With r²SCAN, we obtain for Lu₅Cu₄Zr₁₀N₂₀ (#12) a V/N of 13.6 Å^3/atom.

Calculations on Sr₃Ga₃Sn₂TaO₁₄ (#150) with HSE yield a V/N of 14.3 Å^3/atom.

With RPBE, we obtain for a (100) slab of Zr₅Pd₆Sn₉ (#17) (slab: large) a DFT-RPBE CO adsorption energy of -0.02 eV.

Calculations on a (107) slab of Mg₂CoGa₂ (#139) with r²SCAN yield a surface energy σ of 0.82 J m⁻².